Computed values

rSCAN run on AlBN2 [P-4m2], +2% biaxial strain in the (001) plane, other dimensions held finished: strain energy per atom = 11.82 meV/atom, avg. in-plane stress (+ = tension) = 11.93 GPa
GGA-PBEsol run on PdGa [#221] finished: mean density of states in a window of roughly ±0.2 eV centred on E_F = 0.333 states/eV per atom, mean Fermi speed = 8.810 10⁵ m/s
GGA-PBEsol run on SbAs3N4O4 [#1] finished: v_L (polycrystal) = 3.919 km/s, polycrystalline transverse sound velocity = 2.263 km/s, Debye temperature from elastic constants = 295.8 K
GGA-PBEsol run on Sc4HfTiIr6 [#12] finished: atomic volume = 16 Å3/atom
r2SCAN meta-GGA run on MoWPt8 [#83] finished: formation energy from the elements = -0.3 eV atom⁻¹
r2SCAN meta-GGA run on ZnIr2Sn2 [#164] finished: ρ_ab (phonon-limited, 300 K) = 13.15 micro-ohm cm, phonon resistivity ρ_ph parallel to c at T = 300 K = 28.74 micro-ohm cm, total EPC strength λ = 0.430, electron mean free path λ (300 K) = 8.587 nm
r2SCAN+SOC run on TlRhF6 [#148] finished: conduction-band effective mass = 0.83 m_0
GGA-PBEsol run on PbSi4O9 [#5] finished: modulus of rigidity (Hill average) = 72.56 GPa, Hill-averaged Young's modulus = 186.0 GPa, ν (Hill average) = 0.282, v_L (polycrystal) = 6.956 km/s, polycrystalline transverse sound velocity = 3.833 km/s
r2SCAN meta-GGA run on Sc2ZnSb [#38] finished: intrinsic resistivity at 300 K = 38 micro-ohm cm
DFT-LDA run on Ti3GaB [#63] (remark: doubtful: it includes the strain energy of another functional's geometry) finished: formation energy from the elements = -0.5 eV atom⁻¹
DFT-LDA run on V6RhNi [#200] finished: mean density of states in a window of roughly ±0.2 eV centred on E_F = 0.985 states/eV per atom
N12 run on SrAs3 [C2/m] (remark: doubtful: the gap is so narrow that the bands may be crossed or inverted) finished: calculated E_g (direct) = 0.384 eV